Calculated properties

the gas-phase oxidative addition Ir(EtCp) + SiH2Cl2 → IrH(SiHCl2)(EtCp) was studied in PBE0-D3(BJ)//ωB97X-D3(BJ) (remark: the same calculation in ωB97M-V missed its lab check on transition metals' reaction enthalpies; strong spin-orbit coupling is left out), where its reaction enthalpy at 298 K equals -363.8 kJ/mol.

Within ωB97M(2)//PBE0-D3(BJ), the gas-phase reaction SiF3CH3 → CH3F + SiF2 (remark: not checked against measurements) is found to have a reaction enthalpy at 298 K of 395.3 kJ/mol.

the gas-phase reaction WBr4 → WBr3 + Br was studied in PBE0-D3(BJ) (remark: not checked against measurements), where its reaction enthalpy at 298 K equals 313.0 kJ/mol and its reaction entropy at 298 K and 1 bar equals 141 J/(mol K).

Within ωB97M(2)//PBE0-D3(BJ), the gas-phase reaction TeH(NiPr2) → Te + HNiPr2 (remark: not checked against measurements; spin-orbit coupling is treated only roughly) is found to have a reaction enthalpy at 298 K of 49.7 kJ/mol.

gas-phase CH3CH2I activation by RhCl(PF3) through oxidative addition to yield Rh(C2H5)ClI(PF3) was studied in CCSD(T)//ωB97X-D3(BJ) (remark: the same calculation in ωB97M-V missed its lab check on transition metals' reaction enthalpies), where its reaction enthalpy at 298 K equals -205.7 kJ/mol.

the gas-phase reaction SbH2(SiH3) → SbH + SiH4 was studied in ωB97M(2)//PBE0-D3(BJ) (remark: not checked against measurements), where its reaction enthalpy at 298 K equals 120.4 kJ/mol.

Within CCSD(T)//PBE0-D3(BJ), the gas-phase reaction Y(iBu)3 → YH(iBu)2 + Me2C=CH2 (remark: not checked against measurements) is found to have a reaction enthalpy at 298 K of 100.1 kJ/mol.

the gas-phase conversion of SiHCl3 to SiCl3OCH(CH3)2 via protonolysis by CH3CH(CH3)OH with release of H2 was studied in CCSD(T)//ωB97X-D3(BJ), where its reaction enthalpy at 298 K equals -109.6 kJ/mol.

the gas-phase conversion of ZrF4 to ZrClF3 via protonolysis by HCl with release of HF was studied in PW6B95-D3(BJ)//ωB97X-D3(BJ) (remark: the same calculation in ωB97M-V missed its lab check on transition metals' reaction enthalpies), where its reaction enthalpy at 298 K equals 22.0 kJ/mol.

Within RPBE//PBE0-D3(BJ), the gas-phase reaction Zr(CH3O)(MeCp)2(CH3) → Zr(CH3O)(MeCp)(CH3) + MeCp (remark: not checked against measurements) is found to have a reaction enthalpy at 298 K of 281.0 kJ/mol.

Within r2SCAN-D4//PBE0-D3(BJ), the gas-phase reaction CH2CHCHO → CH2CHCO + H is found to have a reaction enthalpy at 298 K of 341.5 kJ/mol.

Within ωB97M-V//PBE0-D3(BJ), the gas-phase reaction CFCOH → CFCO + H is found to have a reaction enthalpy at 298 K of 272.8 kJ/mol.

Within PBE0-D3(BJ), the gas-phase reaction SiF2(CH3)2 → SiF2CH3 + CH3 is found to have a reaction enthalpy at 298 K of 396.1 kJ/mol and a reaction entropy at 298 K and 1 bar of 169 J/(mol K).

the gas-phase reaction Ru(chd)(CO)2 + Si(OH)(CH3)(OSiH3)2 → RuH(OSi(CH3)(OSiH3)2)(chd)(CO)2 (second reactant: a molecular model of a silanol beside a methyl; surface modeled: a low-k organosilicate; chd: 1,3-cyclohexadiene) was studied in PBE0-D3(BJ)//ωB97X-D3(BJ) (remark: not checked against measurements; the new group bends back onto the metal, which a surface may not allow), where its reaction enthalpy at 298 K equals -48.9 kJ/mol.

Within ωB97M-V//PBE0-D3(BJ), the gas-phase reaction Hf(MeCp)2Me(OMe) + H2O → Hf(MeCp)2Me(OH) + MeOH (remark: not checked against measurements) is found to have a reaction enthalpy at 298 K of 9.5 kJ/mol, a Gibbs energy of reaction at 298 K and 1 bar of 5 kJ/mol, a Gibbs energy of reaction at 500 K and 1 bar of 1 kJ/mol and a Gibbs energy of reaction at 700 K and 1 bar of -4 kJ/mol.

the gas-phase reaction Cu(iPr-amd) → Cu(CH3) + CH3CH(CH3)NC(CH3)NCHCH3 (iPr-amd: N,N'-diisopropylacetamidinate) was studied in r2SCAN-D4//PBE0-D3(BJ) (remark: not checked against measurements), where its reaction enthalpy at 298 K equals 126.6 kJ/mol.

Within rev-vdW-DF2//PBE0-D3(BJ), the gas-phase reaction cyclo[C(CCH2)CHCHCHCH] → cyclo[C(CCH)CHCHCHCH] + H is found to have a reaction enthalpy at 298 K of 349.8 kJ/mol.

Within PW6B95-D3(BJ)//ωB97X-D3(BJ), the gas-phase conversion of GeH4 to GeH3NHNH2 via protonolysis by N2H4 with release of H2 is found to have a reaction enthalpy at 298 K of 13.4 kJ/mol.

the abstraction MoO2Cl2(g) + CH3(g) → MoO2Cl(g) + CH3Cl(g) was studied in CCSD(T)//ωB97X-D3(BJ) (remark: the same calculation in ωB97M-V missed its lab check on transition metals' reaction enthalpies), where its reaction enthalpy at 298 K equals 62.3 kJ/mol.

the gas-phase reaction Hhfac → hfac + H (Hhfac: hexafluoroacetylacetone (enol), hfac: hexafluoroacetylacetonate) was studied in ωB97M-V//PBE0-D3(BJ) (remark: not checked against measurements), where its reaction enthalpy at 298 K equals 414.7 kJ/mol.

the gas-phase reaction SiMe(NMe2)3 + HF → SiF(NMe2)3 + CH4 was studied in ωB97M(2)//PBE0-D3(BJ), where its reaction enthalpy at 298 K equals -165.2 kJ/mol.

Within ωB97M-V//ωB97X-D3(BJ), the abstraction HfCl4(g) + SiCl3(g) → HfCl3(g) + SiCl4(g) (remark: this method missed its lab check on transition metals' reaction enthalpies; strong spin-orbit coupling is left out) is found to have a reaction enthalpy at 298 K of 33.5 kJ/mol, a Gibbs energy of reaction at 100 °C and 1 bar of 37.0 kJ/mol, a Gibbs energy of reaction at 200 °C and 1 bar of 38.0 kJ/mol, a Gibbs energy of reaction at 300 °C and 1 bar of 39.1 kJ/mol and a Gibbs energy of reaction at 400 °C and 1 bar of 40.2 kJ/mol.

the gas-phase reaction V(OiPr)4 + NH3 → V(NH2)(OiPr)3 + iPrOH was studied in ωB97M-V//PBE0-D3(BJ) (remark: not checked against measurements), where its reaction enthalpy at 298 K equals 52.4 kJ/mol, its Gibbs energy of reaction at 298 K and 1 bar equals 41 kJ/mol, its Gibbs energy of reaction at 500 K and 1 bar equals 30 kJ/mol and its Gibbs energy of reaction at 700 K and 1 bar equals 19 kJ/mol.

the gas-phase reaction CH3CH2OH → CH2OH + CH3 was studied in ωB97M-V//PBE0-D3(BJ) (remark: not checked against measurements), where its reaction enthalpy at 298 K equals 363.2 kJ/mol.

the gas-phase reaction SiBr2I2 → SiBr2 + I2 was studied in r2SCAN-D4//PBE0-D3(BJ) (remark: not checked against measurements), where its reaction enthalpy at 298 K equals 287.1 kJ/mol.

Within r2SCAN-D4//ωB97X-D3(BJ), the gas-phase oxidative addition IrCp(CO) + CH4 → IrH(CH3)Cp(CO) (remark: the same calculation in ωB97M-V missed its lab check on transition metals' reaction enthalpies; strong spin-orbit coupling is left out) is found to have a reaction enthalpy at 298 K of -154.1 kJ/mol.

the gas-phase reaction Hf(CH3)2Cp2 + Si(OH)(OSiH3)3 → Hf(OSi(OSiH3)3)(CH3)Cp2 + CH4 (second reactant: a molecular model of a lone silanol; surface modeled: silica) was studied in ωB97M-V//ωB97X-D3(BJ) (remark: not checked against measurements), where its reaction enthalpy at 298 K equals -210.0 kJ/mol, its Gibbs energy of reaction at 100 °C and 1 bar equals -178.2 kJ/mol, its Gibbs energy of reaction at 200 °C and 1 bar equals -168.8 kJ/mol, its Gibbs energy of reaction at 300 °C and 1 bar equals -159.1 kJ/mol and its Gibbs energy of reaction at 400 °C and 1 bar equals -149.2 kJ/mol.

Within PBE0-D3(BJ)//ωB97X-D3(BJ), the gas-phase reaction Mo(CO)5 + C6H5OH → MoH(OC6H5)(CO)5 (second reactant: a molecular model of a phenolic hydroxyl; surface modeled: an oxidised carbon mask, or a resist) (remark: not checked against measurements; the product's new H bridges the metal and a ligand's carbon) is found to have a reaction enthalpy at 298 K of 36.2 kJ/mol.

Within RPBE//PBE0-D3(BJ), the gas-phase reaction cyclo[CH2CHCHCH2CHCHCHCH] → cyclo[CH2CHCHCHCHCHCHCH] + H is found to have a reaction enthalpy at 298 K of 266.0 kJ/mol.

the gas-phase reaction Al(CH2CHCH2)(N(CH3)2)2 → AlH(CH2CHCH2)(N(CH3)2) + CH3NCH2 was studied in ωB97M-V//PBE0-D3(BJ) (remark: not checked against measurements), where its reaction enthalpy at 298 K equals 166.6 kJ/mol.

the gas-phase reaction Ti(MeCp)(OtBu)3 → Ti(MeCp)(OH)(OtBu)2 + Me2C=CH2 was studied in r2SCAN-D4//PBE0-D3(BJ) (remark: not checked against measurements), where its reaction enthalpy at 298 K equals 76.5 kJ/mol.

the gas-phase reaction Al(CH3CH(CH2)CH3)2(EtCp) → Al(cyclo[C(CH2)CHCHCHCH])(CH3CH(CH2)CH3)2 + CH3 was studied in RPBE//PBE0-D3(BJ) (remark: not checked against measurements), where its reaction enthalpy at 298 K equals 254.6 kJ/mol.